DFT results

| Compound | Space group | Case | Method | Remark | Result |
|---|---|---|---|---|---|
| Au2ZnSiS4 | #121 | - | PET-OMAD-S (machine-learned potential) | - | lowest optical phonon at the zone centre (negative if imaginary) -27.22 cm⁻¹ |
| Cd3ZnS3Se | #156 | - | M06-SX | - | calculated smallest direct gap 1.860 eV |
| Ti2BiSbAs2 | #8 | - | HISS | - | density of states within about 0.4 eV of the Fermi level 0.203 states/eV per atom; energy of mixing from Ti2BiSb3 and Ti2BiAs3 in the Fmm2 structure 10.89 meV/atom |
| Sc3CoIn2 | #123 | +2.4% biaxial strain in the (110) plane, other dimensions held | HSE06 | - | density of states within about 0.2 eV of the Fermi level 0.274 states/eV per atom; spin polarisation near the Fermi level 6.84 %; largest spin moment on one atom 1.843 μB; mean in-plane stress, positive in tension 3.951 GPa |
| zinc blende GaSb | #216 | - | HSE06 | - | volume 28.9 Å³/atom |
| Cs2SiCl5Br | I4mm | - | r²SCAN | - | energy of formation -1.76 eV/atom |
| RuCu4Al3 | #156 | - | HSE06 | - | density of states within about 0.2 eV of the Fermi level 0.327 states/eV per atom |
| Cu6MgAl | P-6m2 | - | r²SCAN | - | phonon-limited resistivity at 300 K 5.3 μΩ cm |
| theta-Al2O3 | #12 | -2% biaxial strain in the (001) plane | PBEsol | - | energy relative to the unstrained cell 8.725 meV/atom; mean in-plane stress, positive in tension -7.230 GPa |
| PbSi7C2Ge6 | Imm2 | +1.6% uniaxial strain along [001] | PBEsol | - | lowest optical phonon at the zone centre (negative if imaginary) 17.12 cm⁻¹ |
| ScPS2Se2 | #5 | - | DD-RSH-CAM | - | calculated band gap 2.30 eV |
| Hg2CuTi-type Ti2CoSi | - | - | r²SCAN | without LO-TO splitting | top optical phonon 342 cm-1 |
| InB3AsBi3 | Amm2 | - | LAK | doubtful: it includes the strain energy of another functional's geometry | energy of formation 0.65 eV/atom |
| Sc2AlN3 | #164 | +1.6% biaxial strain in the (0001) plane | r²SCAN | - | volume 10.7 Å³/atom |
| RbKPdBr2Cl2 | #10 | - | vdW-DF2 | - | highest zone-centre vibration of the computed cell 280.5 cm⁻¹; energy of mixing from RbKPdBr4 and RbKPdCl4 in the Pmmm structure -3.203 meV/atom |
| IrPtNiSi3 | R3m | - | HSE06 | - | lowest optical phonon at the zone centre (negative if imaginary) 73.85 cm⁻¹ |
| Fe4Pt5 | I4/mmm | - | r²SCAN | - | density of states within about 0.2 eV of the Fermi level 0.805 states/eV per atom; spin polarisation near the Fermi level -55.27 %; largest spin moment on one atom 3.340 μB |
| Ta3As5 | #63 | - | r²SCAN | - | calculated band gap 0.00 eV |
| CdAlGaSe3Te | #1 | - | PBEsol | without LO-TO splitting | top optical phonon 356 cm-1 |
| MgSnN2 | #122 | - | PBEsol | doubtful | static permittivity 10.5 |
| Sn3Zn2SeSTe3 | #8 | - | PBEsol | - | volume 28.7 Å³/atom |
| V5RuGe2 | #115 | - | HSE06 | - | energy of formation -0.56 eV/atom |
| Ni2AgZn | Fm-3m | at 16 GPa | PBEsol | without LO-TO splitting | top optical phonon 283 cm-1 |
| Li3AgSn2O6 | #4 | - | HSE06 | - | energy of formation -1.42 eV/atom |
| Ba2Mg2Bi2O | #194 | - | TASK | - | hole mass (harmonic mean over directions) 0.255 m_e |
| Ga3AlP2Bi2 | #160 | - | r²SCAN | - | volume 25.9 Å³/atom |
| La2IrAg | P4/mmm | - | PBEsol | - | bulk modulus 85 GPa |
| CuAg3Ge2Se2Te4 | #1 | - | HSE06 | - | calculated band gap 0.54 eV |
| Ca2O2Cl3 | #12 | - | PBEsol | - | density of states within about 0.2 eV of the Fermi level 0.610 states/eV per atom; shear modulus (Hill average) 9.38 GPa; Young's modulus (Hill average) 23.89 GPa; Poisson's ratio (Hill average) 0.274; longitudinal speed of sound in a polycrystal 3.550 km/s; transverse speed of sound in a polycrystal 1.980 km/s |
| LaMnFeSi2 | #119 | - | HSE06 | - | energy of formation -0.54 eV/atom |
| LaLuCu2O4 | #164 | - | r²SCAN+rVV10 | - | calculated band gap 2.81 eV |
| TlScCl2F4 | #12 | - | r²SCAN | doubtful | hole mass (harmonic mean over directions) 1.251 m_e |